DFT results

| crystal | symmetry | case | functional | result |
|---|---|---|---|---|
| TaCuGe | Pnma | neutral Ta-on-Cu antisite, calculated in a cell of 24 atoms | HSE06 | DOS within ~0.4 eV of E_F 0.279 states/eV per atom |
| ScCl | R-3m | - | r2SCAN+rVV10 | DOS within ~0.2 eV of E_F 1.610 states/eV per atom; mean Fermi velocity ⟨v_F⟩ 1.125 10⁵ m/s |